Simulation summary

With harmonic transition-state theory on RPBE//rev-vdW-DF2, we obtain for MoO2Cl2* → MoO2Cl* + Cl* over Si-terminated Mo3Si(110) in the presence of 7.4 CH3 per nm² (slab area 1.35 × 10⁻¹⁴ cm² per cell) (remark: the layer has a lower arrangement that the search missed; the saddle has no imaginary mode on a rigid slab; the surface itself rearranges; the layer rearranges into a higher form than its reference, and a lower one may exist; may be too fast, as any rise to the separated fragments isn't counted) a log10 of the reactive sticking probability at 300 °C, assuming no blocking by the layer of -28.0.
With HSE06 band edges on the r2SCAN+rVV10 line-up, we obtain for a wurtzite-phase Zn0.67Mg0.33O (0001) layer between two grounded C-terminated TiC (111) contacts (monodomain film with 8 cation planes, chemically ordered with the minority cation in zigzag chains, lattice mismatch taken up by straining the rocksalt TiC) (remark: this method missed its lab check; the electrode is strained by up to 6.1%; an electrode reconstructed; an interface reacted) an electron barrier Φe at the interface with negative bound polarization charge of 1.88 eV, a Schottky barrier for electrons ΦBn (P toward the contact) of 0.71 eV, a Schottky barrier for holes ΦBp (P away from the contact) of 1.60 eV and a hole barrier height for polarization directed toward the interface of 2.77 eV.
With HISS, we obtain for a regular silicon-silicon bond near the interface of SiO2 with (001) silicon (structural model 3) (1.6 Å into the Si from interface 1, total charge 0, reaction: Si-Si + H2S → Si-SH + H-Si) (remark: one path at one site in one model; an end point may not be fully relaxed; not checked against measurements) an EIS relative to neutral site + H2S(g) of 0.94 eV.
Calculations on an extra Cl atom in amorphous Ta75Si25 (mean over cells, no tunneling) with r2SCAN + harmonic transition-state theory (remark: not checked against measurements; a most stable site has a host atom moved to another place, and a lower one may have been missed; the glass itself settled at a site, which makes this unsure; for H in metallic glasses such barriers are mostly above the measured ones; a learned potential made the glass; may be off by several orders of magnitude) yield a log₁₀[D(25 °C)/(m²/s)] of -48.1, a log₁₀[D(100 °C)/(m²/s)] of -39.8 and a log₁₀[D(400 °C)/(m²/s)] of -25.0.